GGA-PBEsol predicts that orthorhombic NiPt3Co4 (C222) has a net magnetic moment of 1.1 μB/atom.
r²SCAN+rVV10 gives tetragonal BaMnGe (P4/nmm) a net magnetic moment of 1.4 μB/atom.